Calculated properties

Formula & Symmetry & Case & Theory & DFT-r2SCAN CH$_{3}$ adsorption energy [eV] \\
\hline
La2Pt2InSnGe2 & Immm & (001) surface & r2SCAN & 0.65 \\